DFT results

We ran r2SCAN on a v_Sn^{0} center in As3 Be2 P1 Sn2 (space group #5) (Sn-rich conditions) (remark: ends as As on Sn's site beside a vacancy of As) and found that its energy of formation is 2.21 eV.
We ran r2SCAN on a (001)-oriented Ag1 As1 S1 Se1 surface (space group #6) (Ag termination above S) and found that its work function Φ is 4.00 eV.
We ran DD-RSH-CAM on a P_Si center in O6 Si2 Ti1 (space group #15) and found that its (1+/0) level relative to the valence band maximum is 4.56 eV and its (1+/0) level's depth below the conduction band minimum is 2.88 eV.
We ran r2SCAN on a random alloy of Sc0.733Mg0.267S (space group Fm-3m) and found that its ΔH_mix is 33.1 meV per atom, its solid-solution interaction parameter W is 0.339 eV per shared site, its ρ_calc is 3.35 g/cm³ and its excess volume relative to Vegard's law is 0.4 %.
When Al1 Ba2 Ga1 Pd2 (space group #72) is calculated with r2SCAN+rVV10, the distance between the nearest palladium and aluminum atoms is 2.53 Å, the distance between the nearest palladium and gallium atoms is 2.57 Å and the distance between the nearest barium and palladium atoms is 3.35 Å.
We ran r2SCAN with HSE06 band edges on a v_Na center in cubic sodium sulphide (under the most favorable growth conditions for the defect) (remark: further charges may be stable) and found that its defect formation energy at mid-gap is 0.61 eV.
When F on O's site in Mg2Mo3O8 (space group P63mc) (site 6c at 0.49 0.51 0.58, in the growth that favours it most) is calculated with r2SCAN with HSE06 band edges (remark: further charges may be stable), the defect formation energy at mid-gap is 0.58 eV.
When the (v_Zn + H_i) complex in ZnTe (zinc telluride) is calculated with r2SCAN (remark: v_Zn–H_i(-3) is lower with its parts further apart), the (1-/3-) level relative to the valence band maximum is 1.83 eV.
When the (Al_Ga + Al_Ga) complex in beta-gallium(III) oxide (space group #12) is calculated with HSE06, the E_b (> 0 is attractive) for (Al_Ga-Al_Ga)^{0} formed from Al_Ga^{0} + Al_Ga^{0} is 0.00 eV.
We ran r2SCAN with HSE06 band edges on a N_S center in Na3AsS3 (sodium thioarsenite) (space group #198) (under the most favorable growth conditions for the defect) and found that its formation energy at the VBM for charge state +2 is 2.04 eV, its formation energy at the VBM for charge state +1 is 2.29 eV, its formation energy at the VBM for charge state 0 is 2.71 eV and its formation energy at the VBM for charge state -1 is 4.54 eV.
We ran r2SCAN on Be_i diffusion in rutile stannic oxide (q = +2) and found that its migration barrier along [0 0 1] is 0.77 eV and its activation barrier for 3D migration (upper bound) is 2.39 eV.
When a (001)-oriented Ca1 La1 Sn1 surface (space group #139) (La termination above Sn) is calculated with r2SCAN, the work function Φ is 2.83 eV.